Compound & Symmetry & System & Functional & Remark & Result \\
\hline
Mg2AgAlTe4 & I-42m & Ti substituting for Al, 1 in 5 & r²SCAN+rVV10 & - & total spin magnetic moment of the cell 1 Bohr magnetons; highest spin moment of any atom 0.968 Bohr magnetons \\
MnRhCoZn & F-43m & (110) surface, 6.1 Å film & GGA-PBEsol & - & calculated band gap E_g 0.00 eV \\
Pd4Au3(110) & Immm, no. 71 & film thickness 11.4 Å & r²SCAN & - & DOS near E_F (about ±0.2 eV) 1.222 states/eV per atom \\
KNiAu3C6N6 & P312 & neutral C vacancy, 34-atom cell & r²SCAN+rVV10 & - & total spin magnetic moment of the cell 6 Bohr magnetons; highest spin moment of any atom 1.744 Bohr magnetons \\
MgSc6Sn & P-6m2 & - & HISS & - & DOS near E_F (about ±0.4 eV) 1.017 states/eV per atom \\
Sr3IrO6 & R-3, no. 148 & oxygen-site chlorine (Cl_{O}) (site 1 of 2), substituted fraction x = 1/24 & HSE06 & not the ground state & unit-cell edge length a 9.887 Å; c-axis length 11.51 Å; average distance from the dopant atom to the nearest neighboring atom 2.360 Å; change in average atomic volume 2.498 % \\
CrGaAl2 & I4/mmm & Sb substituting for Cr, 1 in 8 & GGA-PBEsol & - & substitution energy E_sub 3.07 eV \\
Sr3AsSb & Pmmn & (100) surface, 9.5 Å film & r²SCAN & - & surface energy γ 0.81 J/m2 \\
Ti3Au5(110) & P4/mmm, no. 123 & film thickness 9.6 Å & r²SCAN & doubtful & net magnetization 0.34 Bohr magnetons per atom \\
Ta2VO6 & P42/mnm, no. 136 & tantalum-site magnesium (Mg_{Ta}), substituted fraction x = 1/8 & HSE06 & not the ground state; doubtful & calculated largest spacing between adjacent energy levels near the Fermi level 1.294 eV \\
Rb3LaCl6 & C2/m & (010) surface, 8.0 Å film & r²SCAN & - & E_vac − E_CBM 1.73 eV \\
Zr4CN3(110) & P4/mmm, no. 123 & film thickness 11.5 Å & r²SCAN & - & workfunction 2.36 eV \\